TiNb3S8 (space group No. 164), -3% biaxial strain in the (0001) plane, other dimensions held by HSE06+D3(BJ) → density of states within about 0.4 eV of the Fermi energy 0.291 states/eV per atom
Ba2Sr4N3H3 (space group C2/m), +0.5% biaxial strain in the (010) plane by HSE06 → a 6.579 Å, b lattice parameter 11.36 Å, c-axis length 6.705 Å, ρ 4.443 g/cc, mean NN distance 2.630 Å, shortest center-to-vertex distance in the N coordination polyhedron 2.550 Å
Sn2BiSbSe5 (space group Cmc21) by r2SCAN → mean atomic volume 30.5 Å^3/atom
antifluorite dipotassium hexachlororhenate (space group No. 225), +3% uniaxial strain along [001] by PBEsol0 (remark: not the ground state) → net magnetic moment μ 0.33 μB/atom
HfPdMnGa (space group No. 216) by HSE06 → Poisson's ratio (Voigt–Reuss–Hill average) 0.267, isotropic aggregate VP 5.126 km/s, speed of sound (shear waves, polycrystal) 2.889 km/s, Debye temperature from elastic constants 387.4 K
Zn5S3Se2 (space group R3m), -1.5% uniaxial strain along [0001] by r2SCAN → mean transverse strain ε_trans 0.362 %
Ag2F3 (space group No. 167), started as R-3c by AM05 (remark: doubtful: it includes the strain energy of another functional's geometry) → enthalpy of formation -0.96 eV/atom
IrHgSe4 (space group No. 10) by r2SCAN (remark: doubtful: it includes the strain energy of another functional's geometry) → enthalpy of formation -0.21 eV/atom
Mo2Ag2CoAl3 (space group No. 99) by LDA → net magnetic moment μ 0.21 μB/atom
WTeO6 (space group No. 148) by evGW0@r2SCAN → onset energy of strong light absorption (abs. coeff. 10/μm) 4.523 eV, 589 nm reflectivity 14.82 %, RI at 589 nm 2.252, extinction coefficient κ (λ = 589 nm) 0.000, RI at 193 nm 1.554, extinction coefficient κ (λ = 193 nm) 1.622
Ga2PAs (space group No. 115) by r2SCAN → a 3.929 Å, c-axis length 11.11 Å, ρ 4.750 g/cc, mean NN distance 2.399 Å
CaSc2FeSe6 (space group No. 148) by r2SCAN → enthalpy of formation -1.38 eV/atom
InGaPSb (space group No. 156) by r2SCAN → Debye temperature from elastic constants 283.8 K
Mg4RhPdGe2 (space group No. 187) by PET-OMat-S (machine-learned potential) → modulus of rigidity (Hill average) 47.20 GPa, isotropic Young's modulus in the Voigt–Reuss–Hill (VRH) scheme 118.8 GPa, elastic tensor component C11 173.2 GPa, elastic tensor component C12 80.72 GPa, elastic tensor component C13 36.00 GPa, elastic tensor component C33 117.2 GPa
Mg2SO4 (space group No. 13) by MACE-MPA-0+D3(BJ) (machine-learned potential) (remark: without LO-TO splitting) → highest optical phonon frequency at Γ 1091 1/cm
silver indium ditelluride (space group No. 115) by M11 → computed bandgap energy 4.62 eV; vs expt.: AgInTe2 (I-42d): band gap 0.95 eV (300 K, thermal gap)